Simulation summary

Formula, Symmetry, Theory, Result
Ba4SnTeI2, P2/m, r2SCAN+rVV10, imaginary part of the dielectric constant due to interband transitions at 0.5 eV 3.9; imaginary part of the dielectric constant due to interband transitions at 0.75 eV 4.3; imaginary part of the dielectric constant due to interband transitions at 1 eV 5.1; imaginary part of the dielectric constant due to interband transitions at 1.25 eV 4.3; imaginary part of the dielectric constant due to interband transitions at 1.5 eV 4.1; imaginary part of the dielectric constant due to interband transitions at 2 eV 4.3
Mg3RhIn, Cmcm, r²SCAN, imaginary part of the dielectric constant due to interband transitions at 3 eV 16; imaginary part of the dielectric constant due to interband transitions at 5 eV 4.5
La4Ag3O4S4, I-42m, r²SCAN, imaginary part of the dielectric constant due to interband transitions at 0.5 eV 6.7; imaginary part of the dielectric constant due to interband transitions at 0.75 eV 1.8; imaginary part of the dielectric constant due to interband transitions at 1 eV 2.3; imaginary part of the dielectric constant due to interband transitions at 1.25 eV 1.1; imaginary part of the dielectric constant due to interband transitions at 1.5 eV 0.58; imaginary part of the dielectric constant due to interband transitions at 2 eV 0.58
La2PdPtZn, P21/m, r²SCAN, imaginary part of the dielectric constant due to interband transitions at 3 eV 13; imaginary part of the dielectric constant due to interband transitions at 5 eV 7.2
HfZr3C2Te2, P3m1, r²SCAN, imaginary part of the dielectric constant due to interband transitions at 0.5 eV 44; imaginary part of the dielectric constant due to interband transitions at 0.75 eV 35; imaginary part of the dielectric constant due to interband transitions at 1 eV 29; imaginary part of the dielectric constant due to interband transitions at 1.25 eV 25; imaginary part of the dielectric constant due to interband transitions at 1.5 eV 21; imaginary part of the dielectric constant due to interband transitions at 2 eV 13
YAlB4, Pbam, r²SCAN, imaginary part of the dielectric constant due to interband transitions at 0.5 eV 85; imaginary part of the dielectric constant due to interband transitions at 0.75 eV 42; imaginary part of the dielectric constant due to interband transitions at 1 eV 25; imaginary part of the dielectric constant due to interband transitions at 1.25 eV 16; imaginary part of the dielectric constant due to interband transitions at 1.5 eV 14; imaginary part of the dielectric constant due to interband transitions at 2 eV 9.6
TaNbCSe2, P3m1, r2SCAN+rVV10, imaginary part of the dielectric constant due to interband transitions at 0.5 eV 32; imaginary part of the dielectric constant due to interband transitions at 0.75 eV 35; imaginary part of the dielectric constant due to interband transitions at 1 eV 29; imaginary part of the dielectric constant due to interband transitions at 1.25 eV 12; imaginary part of the dielectric constant due to interband transitions at 1.5 eV 9.3; imaginary part of the dielectric constant due to interband transitions at 2 eV 8.9
Mg2GaSn2, Cmc21, r²SCAN, imaginary part of the dielectric constant due to interband transitions at 0.5 eV 154; imaginary part of the dielectric constant due to interband transitions at 0.75 eV 126; imaginary part of the dielectric constant due to interband transitions at 1 eV 92; imaginary part of the dielectric constant due to interband transitions at 1.25 eV 71; imaginary part of the dielectric constant due to interband transitions at 1.5 eV 57; imaginary part of the dielectric constant due to interband transitions at 2 eV 30
ordered Hf2.5Ti0.5In, I4/mmm, r²SCAN, imaginary part of the dielectric constant due to interband transitions at 3 eV 16; imaginary part of the dielectric constant due to interband transitions at 5 eV 11
CoInSb, F-43m, r²SCAN, imaginary part of the dielectric constant due to interband transitions at 0.5 eV 62; imaginary part of the dielectric constant due to interband transitions at 0.75 eV 35; imaginary part of the dielectric constant due to interband transitions at 1 eV 27; imaginary part of the dielectric constant due to interband transitions at 1.25 eV 20; imaginary part of the dielectric constant due to interband transitions at 1.5 eV 17; imaginary part of the dielectric constant due to interband transitions at 2 eV 25
La4As3O4, Amm2, r²SCAN, imaginary part of the dielectric constant due to interband transitions at 3 eV 4.9; imaginary part of the dielectric constant due to interband transitions at 5 eV 5.4
RhPt3In2, Pmc21, r²SCAN, imaginary part of the dielectric constant due to interband transitions at 0.5 eV 77; imaginary part of the dielectric constant due to interband transitions at 0.75 eV 58; imaginary part of the dielectric constant due to interband transitions at 1 eV 52; imaginary part of the dielectric constant due to interband transitions at 1.25 eV 45; imaginary part of the dielectric constant due to interband transitions at 1.5 eV 34; imaginary part of the dielectric constant due to interband transitions at 2 eV 23
FrTlH, R-3m, r2SCAN+rVV10, imaginary part of the dielectric constant due to interband transitions at 3 eV 4.3; imaginary part of the dielectric constant due to interband transitions at 5 eV 4.0
Zr5Mn, Cmmm, r²SCAN, imaginary part of the dielectric constant due to interband transitions at 3 eV 20; imaginary part of the dielectric constant due to interband transitions at 5 eV 8.6
Sc2AgIn3, Pmm2, r²SCAN, imaginary part of the dielectric constant due to interband transitions at 3 eV 18; imaginary part of the dielectric constant due to interband transitions at 5 eV 7.3
PrV2Al20, Fd-3m, r²SCAN, imaginary part of the dielectric constant due to interband transitions at 3 eV 20; imaginary part of the dielectric constant due to interband transitions at 5 eV 8.1
Y2Ru4IrB4, Fmmm, r²SCAN, imaginary part of the dielectric constant due to interband transitions at 3 eV 13; imaginary part of the dielectric constant due to interband transitions at 5 eV 8.6
ordered CaRh2Sb0.5As1.5, P-4m2, r²SCAN, imaginary part of the dielectric constant due to interband transitions at 3 eV 7.0; imaginary part of the dielectric constant due to interband transitions at 5 eV 7.7
La2Pd3Si2, C2/m, r²SCAN, imaginary part of the dielectric constant due to interband transitions at 0.5 eV 31; imaginary part of the dielectric constant due to interband transitions at 0.75 eV 31; imaginary part of the dielectric constant due to interband transitions at 1 eV 23; imaginary part of the dielectric constant due to interband transitions at 1.25 eV 24; imaginary part of the dielectric constant due to interband transitions at 1.5 eV 24; imaginary part of the dielectric constant due to interband transitions at 2 eV 17
Sc2BiAs, P63/mmc, r²SCAN, imaginary part of the dielectric constant due to interband transitions at 0.5 eV 11; imaginary part of the dielectric constant due to interband transitions at 0.75 eV 16; imaginary part of the dielectric constant due to interband transitions at 1 eV 15; imaginary part of the dielectric constant due to interband transitions at 1.25 eV 11; imaginary part of the dielectric constant due to interband transitions at 1.5 eV 11; imaginary part of the dielectric constant due to interband transitions at 2 eV 14
Ta2Nb3Al, Cmmm, r²SCAN, imaginary part of the dielectric constant due to interband transitions at 0.5 eV 120; imaginary part of the dielectric constant due to interband transitions at 0.75 eV 65; imaginary part of the dielectric constant due to interband transitions at 1 eV 44; imaginary part of the dielectric constant due to interband transitions at 1.25 eV 35; imaginary part of the dielectric constant due to interband transitions at 1.5 eV 36; imaginary part of the dielectric constant due to interband transitions at 2 eV 26
Mg2Pd9Au, P4/mmm, r²SCAN, imaginary part of the dielectric constant due to interband transitions at 3 eV 9.6; imaginary part of the dielectric constant due to interband transitions at 5 eV 4.6
MgCu4Sb, F-43m, r²SCAN, imaginary part of the dielectric constant due to interband transitions at 3 eV 14; imaginary part of the dielectric constant due to interband transitions at 5 eV 7.1
Zr4Ru7As6, Im-3m, r²SCAN, imaginary part of the dielectric constant due to interband transitions at 0.5 eV 16; imaginary part of the dielectric constant due to interband transitions at 0.75 eV 17; imaginary part of the dielectric constant due to interband transitions at 1 eV 19; imaginary part of the dielectric constant due to interband transitions at 1.25 eV 33; imaginary part of the dielectric constant due to interband transitions at 1.5 eV 25; imaginary part of the dielectric constant due to interband transitions at 2 eV 17